| Compound | Space group | Functional | Formation energy from the elements [eV per atom] |
|---|---|---|---|
| Bi2MoO5I2 | Amm2 | r2SCAN+rVV10 | -1.40 |